First-principles data

Al4As3Sb (space group Amm2, no. 38), neutral missing Al atom (site 2 of 5), 48-atom cell / HSE06 hybrid DFT / calculated widest gap near the Fermi level 0.622 eV / calculated gap between filled and empty levels 0.000 eV
BrLuS (space group Pmmn, no. 59), As-for-S substitution, 1 in 8 / DD-r2SCANH (remark: doubtful) / calculated widest gap near the Fermi level 2.007 eV
AuCl2IRb4 (space group P2/m, no. 10) / RS-DDH / calculated widest gap near the Fermi level 5.051 eV / calculated gap between filled and empty levels 5.051 eV
Cd8SSe2Te5 (space group Pmm2, no. 25), I-for-Te substitution (site 1 of 3), 1 in 10 / DFT (PBEsol) / calculated widest gap near the Fermi level 0.314 eV / calculated gap between filled and empty levels 0.000 eV
BrTl (space group P63/mmc, no. 194), Zn-for-Tl substitution, 1 in 18 / GW (G₀W₀@r2SCAN) / calculated widest gap near the Fermi level 1.558 eV / calculated gap between filled and empty levels 1.457 eV [measured: undoped BrTl (CsCl type, Pm-3m): band gap = 2.68 eV (indirect)]
Al3Ga5P8 (space group Pm, no. 6), neutral missing P atom (site 3 of 8), 32-atom cell / HSE06 hybrid DFT / calculated widest gap near the Fermi level 0.550 eV
CdFRaSb (space group P4/nmm, no. 129), As-for-Sb substitution, 1 in 8 / HSE06 hybrid DFT / calculated widest gap near the Fermi level 0.834 eV / calculated gap between filled and empty levels 0.834 eV
F3FrPb (space group R3c, no. 161) / TASK / calculated widest gap near the Fermi level 5.208 eV / calculated gap between filled and empty levels 5.208 eV